formula & system & method & remark & square-wire resistivity at 295 K (5 nm wide) [μΩ cm] & square-wire resistivity at 295 K (10 nm wide) [μΩ cm] & square-wire resistivity at 295 K (20 nm wide) [μΩ cm] \\
\hline
Heusler AlNi$_2$Sc & single-crystalline, (110) top surface, I ∥ [1-10], specularity parameter p = 0 at all surfaces & r²SCAN + a Boltzmann size-effect model & not checked against measurements; its bulk resistivity comes from a calculation that missed its lab check & 35.1 & 23.7 & 18.2 \\